Simulation summary

Formula  Symmetry  System  Method  Remark  Result
(001) triclinic Rb4Fe2S5 surface  P-1  top layer S, then Rb  r2SCAN+rVV10  -  displacement of surface sulfur atoms away from the middle of the slab -0.08 Å
monoclinic CsYP2O7 (cesium yttrium pyrophosphate)  P21/c  (110) surface plane, top layer O, then CsO and Cs  r2SCAN  -  displacement of surface oxygen atoms away from the middle of the slab 0.05 Å
(001) monoclinic Mg(ClO4)2·2H2O surface  C2/m  top layer O, then Cl  r2SCAN+rVV10  -  displacement of surface oxygen atoms away from the middle of the slab -0.22 Å
(010) orthorhombic Y2PtS surface  Cmcm  top layer S, then Y  r2SCAN  -  displacement of surface sulfur atoms away from the middle of the slab 0.08 Å
(112) tetragonal LaNi2As2 surface  P4/nmm  top layer NiAs, then La2Ni2As2  r2SCAN  -  displacement of surface arsenic atoms away from the middle of the slab -0.14 Å; displacement of surface nickel atoms away from the middle of the slab -0.43 Å
MgPtNbO6  P42nm  (100) surface, ending in 3 O over MgPtNb  r2SCAN  -  displacement of surface oxygen atoms away from the middle of the slab 0.08 Å
(11-20) trigonal BaZnMnF6 surface  P312  top layer F, then F and F  r2SCAN+U  -  displacement of surface fluorine atoms away from the middle of the slab -0.30 Å
(101) tetragonal ZrSnTe surface  P4/nmm  top layer Te, then Sn  r2SCAN  -  displacement of surface tellurium atoms away from the middle of the slab -0.04 Å
(0001) trigonal NiIrF6 surface  P-31c  top layer half a plane of Ni, then 3 F  r2SCAN  -  displacement of surface nickel atoms away from the middle of the slab -2.10 Å
(100) tetragonal Ba8As5Se surface  I-4  top layer half a plane of As, then 2 Ba  r2SCAN+rVV10  -  displacement of surface arsenic atoms away from the middle of the slab -1.70 Å
(10-11) rhombohedral Hf2AlN surface  R-3m  top layer half a plane of Al, then Hf  r2SCAN  -  displacement of surface aluminum atoms away from the middle of the slab -0.47 Å
(10-10) hexagonal Y3CoAlS7 surface  P63  top layer half a plane of Co, then S, S, S, Y, Y, S, AlS, Y, S, S, S, S, Y, AlS, S, Y, Y, S, S, S and 2 Co  r2SCAN  -  displacement of surface cobalt atoms away from the middle of the slab -0.67 Å
C12H6Br2Cu2FeN8  C2/c  (100) surface, ending in Cu over C  r2SCAN+rVV10  -  displacement of surface copper atoms away from the middle of the slab -0.24 Å
(10-11) rhombohedral La3Pt4 surface  R-3  top layer half a plane of Pt, then Pt and La  r2SCAN  -  displacement of surface platinum atoms away from the middle of the slab -0.31 Å
(010) monoclinic MgNb3O8 surface  Cm  top layer half a plane of MgNb3O8, then MgNb3O8  r2SCAN  -  displacement of surface magnesium atoms away from the middle of the slab -0.10 Å
(10-10) trigonal SrZn2N2 surface  P-3m1  top layer half a plane of Sr, then ZnN  r2SCAN  The ionisation energy lies outside the usual range, so it may be wrong  displacement of surface strontium atoms away from the middle of the slab 0.11 Å
(011) orthorhombic La5AuSe4 surface  Immm  top layer half a plane of Au, then La  r2SCAN+rVV10  -  displacement of surface gold atoms away from the middle of the slab -0.04 Å
Sn5O2(PO4)2  P-1  (010) surface, ending in O over O and 2 Sn  r2SCAN  -  displacement of surface oxygen atoms away from the middle of the slab -0.31 Å
(0001) hexagonal SrPtSb surface  P-6m2  top layer half a plane of Sr, then PtSb  r2SCAN+rVV10  -  displacement of surface strontium atoms away from the middle of the slab -0.47 Å
(001) monoclinic CaV2O4 surface  P21/c  top layer Ca, then O  r2SCAN+U  -  displacement of surface calcium atoms away from the middle of the slab -0.27 Å
(001) B19 MgCd surface  -  top layer Cd, then Mg  r2SCAN  -  displacement of surface cadmium atoms away from the middle of the slab -0.21 Å
(001) tetragonal CaYCu4Si4 surface  P4/mmm  top layer half a plane of Ca, then Si  r2SCAN  -  displacement of surface calcium atoms away from the middle of the slab -0.27 Å
(100) D0a MoNi3 surface  -  top layer MoNi3, then MoNi3  r2SCAN  -  displacement of surface molybdenum atoms away from the middle of the slab -0.10 Å; displacement of surface nickel atoms away from the middle of the slab -0.04 Å
(101) tetragonal Sc2RuAg3 surface  P4/mmm  top layer ScAg, then RuAg  r2SCAN  -  displacement of surface silver atoms away from the middle of the slab -0.01 Å; displacement of surface scandium atoms away from the middle of the slab 0.01 Å
(10-14) rhombohedral LiScS2 surface  R-3m  top layer LiScS2, then LiScS2  r2SCAN  -  displacement of surface sulfur atoms away from the middle of the slab 0.05 Å; displacement of surface lithium atoms away from the middle of the slab -0.10 Å; displacement of surface scandium atoms away from the middle of the slab -0.17 Å
(10-10) hexagonal TbAuGe surface  P63mc  top layer half a plane of Tb, then AuGe  r2SCAN  -  displacement of surface terbium atoms away from the middle of the slab -0.42 Å
AgScSe2  P-3m1  (10-10) surface, ending in Se over AgSc  r2SCAN  -  displacement of surface selenium atoms away from the middle of the slab -0.05 Å
(210) orthorhombic ErPdP surface  Pnma  top layer P, then Er  r2SCAN  -  displacement of surface phosphorus atoms away from the middle of the slab 0.01 Å
(110) monoclinic TaNbO4 surface  C2/m  top layer O, then O and Ta  r2SCAN  -  displacement of surface oxygen atoms away from the middle of the slab 0.02 Å
(100) monoclinic Zr4Co2In4Sn surface  P2/m  top layer half a plane of Sn, then In  r2SCAN  -  displacement of surface tin atoms away from the middle of the slab 0.18 Å
(111) B2 zirconium cobalt surface  Pm-3m  top layer half a plane of Co, then Zr  r2SCAN  -  displacement of surface cobalt atoms away from the middle of the slab -0.54 Å
(100) tetragonal LaNiRhSbP surface  P4/nmm  top layer LaNiRhSbP, then LaNiRhSbP  r2SCAN  -  displacement of surface lanthanum atoms away from the middle of the slab -0.16 Å; displacement of surface nickel atoms away from the middle of the slab -0.41 Å; displacement of surface rhodium atoms away from the middle of the slab -0.05 Å; displacement of surface antimony atoms away from the middle of the slab 0.21 Å; displacement of surface phosphorus atoms away from the middle of the slab 0.14 Å